Simulation summary

Fe3GeNi12 (space group #123)
functional: r2SCAN
bulk resistivity times mean free path along the axis where the product is largest: 16.3 ×10⁻¹⁶ Ω m²
current spin polarisation P: 68 %

Zr13Bi3 (space group Amm2)
functional: r2SCAN
bulk resistivity times mean free path along the axis where the product is largest: 51.6 ×10⁻¹⁶ Ω m²

AgSc3Zr2 (space group #123)
functional: r2SCAN
bulk resistivity times mean free path along the axis where the product is largest: 20.7 ×10⁻¹⁶ Ω m²

AgMg2Se4Sn (space group #121)
functional: r2SCAN+rVV10
bulk resistivity times mean free path along the axis where the product is largest: 160 ×10⁻¹⁶ Ω m²
current spin polarisation P: -27 %

La2Ir3PtSb4 (space group P-4m2)
functional: r2SCAN
bulk resistivity times mean free path along the axis where the product is largest: 31.3 ×10⁻¹⁶ Ω m²

CuNiY (space group #187)
functional: r2SCAN
bulk resistivity times mean free path along the axis where the product is largest: 13.9 ×10⁻¹⁶ Ω m²

Ti2PdCu (space group P4/mmm)
functional: r2SCAN
bulk resistivity times mean free path along the axis where the product is largest: 8.88 ×10⁻¹⁶ Ω m²

Ag5Ga4Zn (space group #12)
functional: r2SCAN
bulk resistivity times mean free path along the axis where the product is largest: 14.2 ×10⁻¹⁶ Ω m²

Sr2ZnAl (space group P21/m)
functional: r2SCAN
bulk resistivity times mean free path along the axis where the product is largest: 60.5 ×10⁻¹⁶ Ω m²
current spin polarisation P: 23 %

Al4FeGe2La2 (space group #139)
functional: r2SCAN
bulk resistivity times mean free path along the axis where the product is largest: 71.1 ×10⁻¹⁶ Ω m²
current spin polarisation P: 23 %

Ta4FeRu3 (space group I4/mmm)
functional: r2SCAN
bulk resistivity times mean free path along the axis where the product is largest: 17.4 ×10⁻¹⁶ Ω m²
current spin polarisation P: 11 %

AlTa (space group #63)
functional: r2SCAN
bulk resistivity times mean free path along the axis where the product is largest: 15.7 ×10⁻¹⁶ Ω m²